Calculated properties

Within rev-vdW-DF2, the band of the umbrella of CH3 bonded to Si (3 modes per cell) at the reacting site before the step O-SiMe3* + MgCp2 → O-Mg(C5H5)* + Si(C5H5)Me3 (earlier: SiMe3(NMe2) binds at O-H and loses NMe2 as HNMe2) on α-cristobalite SiO2(101) with 4.9 single silanols per nm² (1.6 nm² cell) (remark: not checked against measurements) is found to have an out-of-plane IR intensity per cell of 16 km/mol.
Ag at the [1-10] Σ11 (113) symmetric tilt grain boundary in bcc Mo (solute coverage of one atom per 0.99 nm²) was studied in RPBE (remark: the same calculation in r2SCAN missed its lab check), where its segregation energy at the preferred site with respect to the substitutional position in bulk Mo (negative = exothermic) equals -1.40 eV.
the reaction Ru(C2H5)Cp(CO)2* → Ru(C2H5)Cp(CO)* + CO* on Ru(10-15) precovered with 1.8 (Cp) per nm² (1.69 nm² surface supercell) was studied in rev-vdW-DF2 (remark: this method missed its lab check on clean surfaces' barriers), where its transition-state energy relative to the adsorbed reactant equals 0.02 eV and its transition-state energy relative to the gas-phase reactant equals -3.11 eV.
An O atom (in C4H10AlO; bonded to C and Al, and to Si of the surface) of reacted AlMe2(OiPr) (split into C4H10AlO (on Ge and Si) and CH3 (on Si)) on p(2×2) asymmetric-dimer phase of clean Si0.5Ge0.5(100) (at a coverage of 0.82/nm²) was studied in HSE06 ΔSCF on r2SCAN+rVV10 geometries (remark: its lab check passed, but had no case like this; one random arrangement of the alloy; other products may be lower), where its O 1s BE (vs. E_vac of the adsorbate-free surface, one-point calibration to experiment) equals 538.00 eV.
Within RPBE//r2SCAN+rVV10, the reaction O(surface) + H2S(g) → S(surface) + H2O(g) on rearranged form of bare monoclinic ZrO2(001), after replacing 5.6 O per nm² by S (surface unit cell of 1.07 nm²) (remark: not checked against measurements; a rebuilt layer, which a real surface needn't reach) is found to have an average reaction energy from zero to this coverage of 0.14 eV and a ΔEr averaged over the coverage interval starting at 2.8 nm⁻² and ending at this coverage of 0.33 eV.
Within PBEsol on HSE06 geometries, the (La_Hf + Ta_Hf) complex in monoclinic hafnia (charge -1, spin 1/2, about C1 symmetry, nucleus: Hf with 7 O at 2.06 to 2.26 Å, 3.41 Å from the atom with the most spin) is found to have a net spin within the atom's Voronoi cell of 0.021 electrons.
The (O_N + Zr_Al) complex in wurtzite aluminum nitride (#186) (energetically preferred configuration in each charge state) was studied in DD-r2SCAN (remark: the spin is unsure; not checked against measurements), where its minimum principal component of the elastic dipole tensor for q = 0 (positive = expansive) equals 6.5 eV, its middle principal value of the elastic dipole tensor Pij at q = 0 (positive = expands the crystal) equals 12.7 eV and its highest principal component of the elastic dipole tensor, P_max (charge state 0, positive for expansion of the host) equals 19.5 eV.
Within r2SCAN on HSE06 geometries, the (As_N + Mg_Ga) complex in wurtzite gallium nitride (charge 0, spin 1/2, about C3v symmetry, nucleus: As with 3 Ga at 2.28 to 2.29 Å and 1 Mg at 2.52 Å, part of the defect and with the most spin) (remark: the isotropic part lacks core polarization; in a test radical the isotropic part was over 25% off the all-electron value) is found to have an isotropic hyperfine coupling to arsenic-75 of 109 MHz and a ⁷⁵As dipolar hyperfine coupling A_dip (A∥ = A_iso + 2A_dip) of 193 MHz.
Within PBEsol on r2SCAN geometries, Y on V's site in V2N (P-31m) (remark: not checked against measurements) is found to have a defect formation energy of dissolved Y, chemical potentials fixed by bulk Y and bulk V of 2.28 eV.
Within r2SCAN on r2SCAN+rVV10 geometries, a C atom (in a molecule with no bond to the surface; bonded to 3 H and Si; one of 6 alike) of intact adsorbed SiMe3(NHSiMe3) on amorphous Si3N4 surface with 4.3 NH2 and 4.3 NH groups per nm² (at a coverage of 0.86/nm²) (remark: one small patch, and a learned potential made the glass; the surface is metastable, as it has a lower form) is found to have a C Bader charge (ground state) of -0.67 e, a C Bader charge (core-hole state, incl. hole charge) of -1.39 e, a core-hole-induced increase in the adsorbate's Bader electron count (overestimates CT) of 0.06 and a range of initial-state C 1s core-level shifts among like atoms (max − min) of 0.36 eV.
Within r2SCAN+rVV10//rev-vdW-DF2, the reaction AlH(CH3)2Cl* → Al(CH3)2Cl* + H* on Al/Ru-terminated RuAl(110) (remark: this method puts whole depositions too far uphill; the slab's lower magnetic state isn't used) is found to have a ΔEr (each adsorbed species calculated separately) of -0.55 eV.
Within PBE0-D3(BJ)/SMD//B3LYP-D4, the aqueous cleavage of the Ge-Ge bond of GeH2(GeH3)-GeH3 (a cluster model of germanium) by F⁻ (6 further explicit waters, etchant at 1 mol/L, direct path with no adduct) (remark: this method missed its lab check; no saddle was found, so a constrained structure stands in for it) is found to have a ΔG(separated reactants → transition state 2) for forming the Ge–O bond at 25 °C of 143.4 kJ mol⁻¹.
Within r2SCAN+rVV10 on rev-vdW-DF2 geometries, an ordered monolayer of the alcohol C10H5F17O (R-OH → RO* + ½ H2, R = 1H,1H,2H,2H-perfluorodecyl) on adsorbate-free Ir(111) surface (remark: not checked against measurements; a thicker slab probably binds a little more strongly; a small difference, which magnifies errors) is found to have a grafting energy per additional molecule between grafting densities of 2.24 and 2.62 nm⁻² (negative = favourable) of -1.0 eV and a grafting energy per additional molecule between grafting densities of 2.62 and 3.14 nm⁻² (negative = favourable) of -1.0 eV.
an O vacancy filled by one H in amorphous In-Sn-Zn oxide, In:Sn:Zn atomic ratio 3:1:2 was studied in HSE06 hybrid DFT (remark: a learned potential made the glass; not checked against measurements; only 6 of 12 sites gave a value; in r2SCAN it would probably ionise first at some sites), where its lowest single-hop barrier, standard deviation over sites (q = +1, H moves among the metals) equals 0.59 eV.
Within RPBE, P substituting for Mo at the coincidence interface of tetragonal MoSi2(110) with Si-terminated 3C-SiC(111) (one solute atom per 0.71 nm², matched at 4:9 surface cells, rotated by 0.1°, SiC strained by -2% and -2.3%) (remark: the same calculation in r2SCAN missed its lab check; an idealized interface, with no sites tried inside the SiC) is found to have a Rice-Wang change in work of separation per solute atom, solute on the MoSi2 fracture surface (negative if embrittling) of -1.07 eV.
The reaction Si(OEt)4 → Si(OEt)3* + OEt* (dissociative adsorption) on TiN(100) surface, no adsorbates or surface termination groups (surface cell area 1.16 nm²) was studied in r2SCAN+rVV10 (remark: crowded by its periodic images), where its qB(reacting Ti, TS) equals 1.92 e, its qB(reacting N, TS) equals -2.15 e, its qB(reacting Si, TS) equals 3.27 e and its qB(reacting O, TS) equals -1.20 e.